DFT results

Within r2SCAN, amorphous La50Si37Ta13 oxynitride with 20% N (remark: a learned potential made the glass) is found to have a form. energy of -2.943 eV/atom.
melt-quenched amorphous 36Al₂O₃–36La₂O₃–28Ta₂O₅ (mol%) was studied in r2SCAN (remark: a learned potential made the glass), where its form. energy equals -3.327 eV/atom.
Within r²SCAN+D3, melt-quenched amorphous Ge₂₂Si₁₉S₂₉.₅Se₂₉.₅ (remark: a learned potential made the glass) is found to have a form. energy of -0.362 eV/atom.
Within r²SCAN+D3, melt-quenched amorphous Ge₁₅Te₈₅ (remark: a learned potential made the glass) is found to have a form. energy of 0.0873 eV/atom.
amorphous Si49Al24La22Sr5 oxide was studied in r2SCAN (remark: a learned potential made the glass), where its form. energy equals -3.191 eV/atom.
melt-quenched amorphous As₅₄Te₄₆ was studied in r²SCAN+D3 (remark: a learned potential made the glass), where its form. energy equals 0.111 eV/atom.
melt-quenched amorphous 61.6SiO₂–28Al₂O₃–10.4Y₂O₃ (mol%) was studied in r2SCAN (remark: a learned potential made the glass), where its form. energy equals -3.12 eV/atom.
Within r2SCAN, melt-quenched amorphous 71SiO₂–23.2Y₂O₃–5.8Al₂O₃ (mol%) (remark: a learned potential made the glass) is found to have a form. energy of -3.25 eV/atom.
melt-quenched amorphous As₄₀Sb₂₀Se₄₀ was studied in r²SCAN+D3 (remark: a learned potential made the glass), where its form. energy equals -0.0286 eV/atom.
Within r²SCAN+D3, amorphous Ge24Te45.6Se30.4 (remark: a learned potential made the glass) is found to have a form. energy of -0.0356 eV/atom.
melt-quenched amorphous Ge₂₉Se₄₅.₄S₂₅.₆ was studied in r²SCAN+D3 (remark: a learned potential made the glass), where its form. energy equals -0.188 eV/atom.
amorphous Ge9Si6Se85 was studied in r²SCAN+D3 (remark: a learned potential made the glass), where its form. energy equals -0.0809 eV/atom.
Within r2SCAN, amorphous Al35La35Ta30 oxide (remark: a learned potential made the glass) is found to have a form. energy of -3.33 eV/atom.
melt-quenched amorphous 65La₂O₃–35Al₂O₃ (mol%) was studied in r2SCAN (remark: a learned potential made the glass), where its form. energy equals -3.477 eV/atom.
Within r2SCAN, melt-quenched amorphous Si₀.₆₂Ta₀.₃₈O₁.₀₉₅N₀.₇₃ (remark: a learned potential made the glass) is found to have a form. energy of -2.065 eV/atom.